Calculated properties

Task: estimate the PBEsol+SOC result for FeMnP2Ta8 (#89) (SL with (m, n) = (1, 1)).
Answer: magnetization M 0.08 μB/atom

Task: estimate the MACE-MPA-0 (machine-learned potential) result for CaGeNiPdSi (#129) (SL with (m, n) = (1, 1)).
Answer: arithmetic mean of the Voigt and Reuss shear moduli 35.47 GPa, polycrystalline Young's modulus (Hill) 94.06 GPa, second-order elastic constant C11 149.9 GPa, second-order elastic constant C12 47.50 GPa, second-order elastic constant C13 73.28 GPa and second-order elastic constant C33 122.8 GPa

Q: What does MVS give for P2Po3 (#166) (remark: doubtful)?
A: The average DOS within approximately ±0.4 eV of the Fermi level is 0.312 states/eV per atom.

Task: estimate the LAK result for CuAu-ordered Al0.5Ga0.5N (SL with (m, n) = (1, 1)).
Answer: atomic volume 11.1 Å³/atom